Calculated properties

compound, system, theory, remark, ΔBE(Ta 4f7/2) vs. the substrate peak [eV]
"bare, distorted (100) surface of cubic TaN", "surface Ta atom (bonded to 5 N, and to O of the adsorbate; 0.5 Å below the adsorbate-free surface's top heavy atom; one of 2 alike) beside the adsorbed product of the step MoO2Cl2 → MoO2Cl* + Cl*, coverage 0.65 per nm²", RPBE ΔSCF on r²SCAN+rVV10 geometries, "its lab check passed, but had no case like this; the thin slab distorts; the surface is metastable, as it has a lower form; the program warned about the relaxation's electronic state; the slab is probably too thin, so it may be 0.4 eV off; the product may have lower forms", 0.20